DFT results

DFT (r2SCAN) gives MoRuHg (space group I4mm) (using the MoRuAu cell parameters) a D(E) averaged from about 0.2 eV below to about 0.2 eV above E$_F$ of 0.561 states/eV per atom and an average electron speed at the Fermi level of 3.536 10⁵ m/s.
SCAN predicts that Mo4GeSn3 (space group P-43m) has a D(E) averaged from about 0.2 eV below to about 0.2 eV above E$_F$ of 0.270 states/eV per atom, a spin polarisation near the Fermi level of 9.65 % and a largest local spin magnetic moment μ$_{spin}$ of 1.980 Bohr magnetons.
OFR2 predicts that ZrNbMo (space group Imma) has a D(E) averaged from about 0.2 eV below to about 0.2 eV above E$_F$ of 1.072 states/eV per atom.
r2SCAN+SOC predicts that CaRhSi (space group P4/nmm) has a D(E) averaged from about 0.2 eV below to about 0.2 eV above E$_F$ of 0.440 states/eV per atom.
DFT (r2SCAN) predicts that Zn$_2$Si (space group Fm-3m) ((001) plane strained biaxially by -1%) has a D(E) averaged from about 0.2 eV below to about 0.2 eV above E$_F$ of 0.191 states/eV per atom, an average electron speed at the Fermi level of 10.12 10⁵ m/s, a strain energy E$_s$ of 0.630 meV/atom and an average in-plane stress (tensile positive) of -0.812 GPa.
optB86b-vdW predicts that Ba2AuAl2 (space group R-3m) (remark: doubtful) has a D(E) averaged from about 0.2 eV below to about 0.2 eV above E$_F$ of 0.928 states/eV per atom.
r2SCAN+rVV10 predicts that TiPTe (space group Immm) (on the lattice of TiPSe) has a D(E) averaged from about 0.2 eV below to about 0.2 eV above E$_F$ of 0.098 states/eV per atom.
DFT (r2SCAN) predicts that YRu$_2$GeSi (space group I4mm) (remark: doubtful: the average over energy may be far from the value at the Fermi level itself, and can even change the other way) has a D(E) averaged from about 0.2 eV below to about 0.2 eV above E$_F$ of 0.462 states/eV per atom.
DFT-LDA gives ordered Sr$_{1.5}$Ca$_{0.5}$Cu (space group P4/mmm) a D(E) averaged from about 0.2 eV below to about 0.2 eV above E$_F$ of 0.905 states/eV per atom.
DFT (PBEsol) gives LaYMn2Co2Sb4 (space group C222) a D(E) averaged from about 0.2 eV below to about 0.2 eV above E$_F$ of 1.007 states/eV per atom, a spin polarisation near the Fermi level of -49.59 % and a largest local spin magnetic moment μ$_{spin}$ of 2.937 Bohr magnetons.
DFT-LDA predicts that IrNiSi$_4$ (space group R-3m) has a D(E) averaged from about 0.2 eV below to about 0.2 eV above E$_F$ of 0.222 states/eV per atom.
DFT (r2SCAN) gives beta-zirconium monosilicide (space group Cmcm) (+2.4% strain applied along the [010] axis) a D(E) averaged from about 0.2 eV below to about 0.2 eV above E$_F$ of 0.275 states/eV per atom, an average electron speed at the Fermi level of 5.315 10⁵ m/s, a strain energy E$_s$ of 9.231 meV/atom and a uniaxial stress (tension positive) of 6.845 GPa.